First-principles data

We ran transition-state theory on r2SCAN+rVV10 on the reaction Si-O + H2O → Si-OH + H-O of one molecule with one Si-O bond in TiSi$_{2}$O$_{6}$ in the amorphous state (attack on Si bonded to 4 O, cleaving one typical 1.61 Å bond to O that bridges 2 Si at 134°) (remark: not checked against measurements; a learned potential made the glass; other bonds change too; includes the molecule's move from another atom, where it may react more easily; rough, as the saddle's unstable mode wasn't resolved; the attacked bond doesn't fully break; no tunnelling or back reaction) and found that its log10 of the prefactor in s⁻¹ (including the zero-point term, 25 °C) is 13.2, its log10 of the prefactor in s⁻¹ (including the zero-point term, 400 °C) is 12.9 and its log10 of the prefactor in s⁻¹ (including the zero-point term, 900 °C) is 12.8.